Simulation summary

compound & symmetry & system & method & remark & result \\
\hline
rutile GeO2 & P42/mnm & vacancy of O next to a vacancy of O & hybrid DFT (HSE06) & v_O–v_O(+4) may not be converged & binding energy of the complex (isolated defects minus complex) for p-type limit, E$_F$ = E$_v$ -0.57 eV \\
ferroelectric orthorhombic hafnium oxide & - & (Ta$_{Hf}$–Al$_{Hf}$) defect complex & DFT (r2SCAN) & some electrons of Al_Hf–Ta_Hf(-4) may be the host's own; Al_Hf–Ta_Hf(-4) may not be converged; some electrons of Ta_Hf(-3) may be the host's own & binding energy of the complex (isolated defects minus complex) for (Al$_{Hf}$-Ta$_{Hf}$)[4-] formed from Al$_{Hf}$[-] + Ta$_{Hf}$[3-] -0.14 eV \\
α-quartz silica & P3$_2$21, no. 154 & (Zr$_{Si}$–C$_{O}$) defect complex & hybrid DFT (HSE06) & C_O–Zr_Si(+3) has rearranged away from the named sites; C_O–Zr_Si(+3) may not be converged & binding energy of the complex (isolated defects minus complex) for (C$_{O}$-Zr$_{Si}$)[3+] formed from C$_{O}$[2+] + Zr$_{Si}$[0] + h⁺ 2.30 eV \\
A-type lanthanum oxide & - & (V$_{O}$–N$_{O}$) defect complex & PBE0 & N_O–v_O(+6) has rearranged away from the named sites; N_O–v_O(+6) may not be converged; N_O(+4) may not be converged; a level of N_O–v_O may be missing & binding energy of the complex (isolated defects minus complex) for (N$_{O}$-V$_{O}$)[6+] formed from N$_{O}$[4+] + V$_{O}$[2+] -0.58 eV \\
zinc blende gallium antimonide & F-43m, no. 216 & (V$_{Sb}$–Zn$_{Ga}$) defect complex & hybrid DFT (HSE06) & v_Sb can rearrange into a lower defect & binding energy of the complex (isolated defects minus complex) for p-type limit, E$_F$ = E$_v$ 0.82 eV; binding energy of the complex (isolated defects minus complex) for E$_F$ = E$_v$ + E$_g$/2 0.62 eV; binding energy of the complex (isolated defects minus complex) for neutral pair from neutral constituents 1.13 eV \\
bixbyite indium oxide & Ia-3, no. 206 & (Zn$_{In}$–C$_{O}$) defect complex & hybrid DFT (HSE06) & C_O–Zn_In(+5) may not be converged; C_O(+6) may not be converged & binding energy of the complex (isolated defects minus complex) for E$_F$ = E$_v$ + E$_g$/2 3.79 eV \\
zinc blende gallium phosphide & F-43m, no. 216 & (H$_{i}$–V$_{P}$) defect complex & hybrid DFT (HSE06) & v_P–H_i(-2) can rearrange into a lower defect; v_P–H_i can rearrange into a lower defect; v_P can rearrange into a lower defect & binding energy of the complex (isolated defects minus complex) for (V$_{P}$-H$_{i}$)[2-] formed from V$_{P}$[-] + H$_{i}$[-] 1.29 eV \\
beta-silicon nitride & P6$_3$/m, no. 176 & (Mg$_{Si}$–Mg$_{Si}$) defect complex & PBE0 & the host may rearrange around Mg_Si–Mg_Si(0) & binding energy of the complex (isolated defects minus complex) for (Mg$_{Si}$-Mg$_{Si}$)[0] formed from Mg$_{Si}$[0] + Mg$_{Si}$[0] 1.83 eV \\